First-principles data

Within r²SCAN+rVV10, the etch step (*O)SiF3 + CF3(g) → *O• + SiF3(CF3)(g) (CF3• breaking the last Si-O back bond, from the Si side; once the site has reacted with 2 HF) on α-cristobalite SiO₂(101) surface with a coverage of 4.9 F/nm² (1.63 nm² supercell) is found to have a HOMO level of the slab before the etch step (E_vac = 0) of -9.17 eV, a LUMO level of the slab before the etch step (E_vac = 0) of -2.26 eV and a difference in outward supercell dipole between the transition state and the starting surface (TS minus surface) of -0.41 e Å.